Computed values

compound & space group & case & functional & distance from the Er atom to its nearest neighbour, F (charge +1) [Å] & displacement of the Er atom from the lattice site (charge +1) [Å] & distance from the Er atom to its nearest neighbour, F (charge 0) [Å] & displacement of the Er atom from the lattice site (charge 0) [Å] & distance from the Er atom to its nearest neighbour, F (charge -1) [Å] & displacement of the Er atom from the lattice site (charge -1) [Å] \\
\hline
rutile F$_2$Mg & P4$_2$/mnm, no. 136 & Er$_\text{Mg}$ defect & DD-RSH-CAM & 2.14 & 0.01 & 2.18 & 0.01 & 2.16 & 0.40 \\